DFT results

With r²SCAN, we obtain for an O vacancy near the interface of SiO2 on Si(001) under 1.5% biaxial compression (Si side of interface 1, 0.3 Å in, site bound to 2 Si) (remark: one site in one model; shallow levels aren't counted) a stable charge across the gap of Si of 0.00 e.